Simulation summary

[r2SCAN+rVV10] antiparallel bilayer of WS2 on MoS2 midway between AbA BaB and AbA CbC stacking, bottom-up stacking notation, uppercase anions, strained into a commensurate 1×1 cell, clamped-ion calculation with symmetric dual-gate doping and 300 K carriers (remark: not checked against measurements): electronic free energy relative to AbA BaB stacking with 3×10¹³ electrons per cm² = 19.90 meV per unit cell
[HSE06 hybrid DFT] wurtzite ZnO (P63mc), Sn on Zn's site next to a vacancy of Zn, charge +2, spin 1, about Cs symmetry, nucleus: Zn with 4 O at 1.94 to 2.00 Å, 2.0 Å from the atom with the most spin, mean of 2 alike (remark: the isotropic part lacks core polarization): ⁶⁷Zn isotropic hyperfine interaction A_iso = -9.71 MHz, b(⁶⁷Zn) (hyperfine convention A∥ = a + 2b) = -0.92 MHz
[r2SCAN+rVV10] Bi-doped tetragonal (P42/nmc) Hf₀.₅Zr₀.₅O₂ with Bi on 18.8% of cation sites and compensating vacancies on 4.69% of O sites, zero stress, one Hf₁₃Zr₁₃Bi₆O₆₁ special quasirandom structure (SQS) (remark: the tetragonal cell is distorted, and is tetragonal only on average): ECN(Bi) = 6.2, average bond length of Bi = 2.344 angstrom, ECN(Hf) = 6.6, average bond length of Hf = 2.131 angstrom, ECN(Zr) = 6.6, average bond length of Zr = 2.152 angstrom
[PBEsol ΔSCF on r2SCAN geometries] m-ZrO₂, carbon-hydrogen pair (C_O–Hᵢ), charge -1, on the O site with 4 Zr at 2.15 to 2.27 Å, atom: C with 1 H at 1.10 Å, 4 Zr at 2.19 to 2.26 Å and 5 O at 2.67 to 2.80 Å, part of the defect (remark: such values missed their lab check; less sure, as charge may have moved towards the hole): C 1s core-level shift with respect to the carbon interstitial in the +4 charge state = -10.14 eV
[RPBE//rev-vdW-DF2] Rh(CH₂CHCH₂)(CO)₂* ⟶ Rh(CH₂CCH₂)(CO)₂* + H* at the Si-terminated (011) facet of RhSi (MnP structure type, lattice constants b < a < c) (remark: the barrier may be too low, as DFT didn't follow the whole path): reaction barrier measured from the adsorbed reactant = 1.72 eV, Ea,app (from the gas-phase reactant) = 0.68 eV
[PBEsol ΔSCF on HSE06 geometries] Al₂O₃ on In₀.₅Ga₀.₅As(001) (cation-term.), Ga atom (bonded to 2 O at 1.90 to 1.93 Å and 2 As at 2.42 to 2.47 Å; 1.0 Å into the In0.5Ga0.5As from the interface) in a stack (remark: atoms' shifts narrowly missed their lab check; one small model of the interface; the alloy is an ordered stand-in): Ga 2p CLS vs. mean BE inside In₀.₅Ga₀.₅As = 0.11 eV, initial-state component of the gallium 2p chemical shift from the mean peak position inside the In₀.₅Ga₀.₅As = -0.42 eV, Ga 2p binding-energy shift due to final-state effects (reference: average line inside the In₀.₅Ga₀.₅As) = 0.53 eV
[transition-state theory on rev-vdW-DF2//r2SCAN+rVV10] bare W(110), reaction benzaldehyde → C7H5O* + H* (by C-H scission), 1.13 nm² cell, gas at 10 Pa (remark: this method missed its lab check on sticking probabilities; a lower path may exist; assumes that the H is carried off): base-10 logarithm of the per-site net rate in s⁻¹ at 150 °C, assuming no competing reactions = 4.4, base-10 logarithm of the per-site net rate in s⁻¹ at 250 °C, assuming no competing reactions = 4.3, base-10 logarithm of the per-site net rate in s⁻¹ at 350 °C, assuming no competing reactions = 4.3, base-10 logarithm of the per-site net rate in s⁻¹ at 450 °C, assuming no competing reactions = 4.3
[RPBE//rev-vdW-DF2] SiBr2I2 adsorbed on Si-terminated hexagonal MoSi2(10-11) (remark: the same calculation in rev-vdW-DF2 missed its lab check): chemisorption or physisorption energy (negative if bound) = 0.31 eV, E_f (vs. HBr(g), SiH₄(g), HI(g), H₂(g)) = -2.16 eV
[HISS] single N-for-O substitution in an amorphous oxide with cation composition In:Ga:Zn = 2:1:2, original local environment of the O site: 1 Zn at 1.88 Å, 1 Ga at 2.07 Å, 2 In at 2.16 and 2.34 Å (remark: a learned potential made the glass; not checked against measurements, and a related check on crystals missed; a single hole may be bound too weakly; one site in one model): (+/0) defect level below the bottom of the conduction band = 1.18 eV, (0/-) defect level below the bottom of the conduction band = 1.00 eV, (+/0) defect level above the top of the valence band = 1.97 eV, (0/-) defect level above the top of the valence band = 2.15 eV
[ωB97M-V//ωB97X-D3(BJ)] gaseous NiCpH, name: (cyclopentadienyl)hydridonickel: multiplicity of the electronic ground state = 3
[LDA on rescaled PBEsol geometries] NiSi₂, close-packed ledge of type A, with a fourfold microfacet, on (111)-oriented surfaces, C1 (fluorite) structure, non-reconstructed stepped (335) surface, whole Si-Ni-Si sandwich outermost, one-layer steps between 12.1 Å terraces, energetically second most favourable edge in PBEsol halfway between the chemical potential limits, edge coordination down to 5 at Si, surplus of 1 Si per step period over crystal and terraces (remark: the same calculation in r2SCAN+rVV10 missed its lab check): ledge energy per edge period with μ at the mean of its pure-element bounds = 965 meV, formation energy per unit length of step edge (chemical potentials centered between the pure-element bounds) = 254.4 meV/Å, step energy per repeat unit under Ni-rich conditions (Δμ_Ni = 0 relative to elemental Ni) = 1310 meV, step energy per repeat unit under Si-rich conditions (Δμ_Si = 0 relative to elemental Si) = 620 meV
[r2SCAN meta-GGA] quartz (SiO₂) (P3₂21), beryllium substituting for silicon, total magnetic moment 1 μB for q = -1 and 0 μB for q = -2: generalized coordinate change ΔQ, charge states -1/-2 = 1.21 amu^½ Å, largest atomic displacement between the -1 and -2 charge states = 0.07 angstrom